Calculated properties

r2SCAN meta-GGA run on Σ7 (321)[-111] symmetric tilt grain boundary in fcc Cu, pulled along its normal at 0 K with the lateral lattice held, 50-site bicrystal 4.4 Å across at its narrowest with boundaries 12 Å apart (remark: not checked against measurements) finished: fractional change in ideal strength under tension relative to the perfect lattice pulled identically in its smallest cell = -30.2 %